DFT results

PBEsol predicts that orthorhombic AuNi₃ (Imm2) (+0.5% biaxial strain in the (010) plane) has a N(E) within ~0.2 eV of EF of 1.682 states/eV per atom, an avg. Fermi velocity vF of 1.753 10⁵ m/s, a spin polarization near the Fermi level of -76.05 %, a maximum local spin moment of 0.561 μB, an E_strain of 0.768 meV/atom and an avg. in-plane stress (+ = tension) of 1.767 GPa.
MS2 gives monoclinic Ni₃IrGe₂Si₂ (Pm) a N(E) within ~0.2 eV of EF of 0.269 states/eV per atom.
RPBE gives hexagonal tantalum nitride (TaN) (P6₃/mmc) (-1.5% biaxial strain in the (11-20) plane, other dimensions held) a N(E) within ~0.2 eV of EF of 0.161 states/eV per atom and an avg. Fermi velocity vF of 4.344 10⁵ m/s.
PBE gives tetragonal CuRu₂ (I4/mcm) a N(E) within ~0.2 eV of EF of 1.103 states/eV per atom.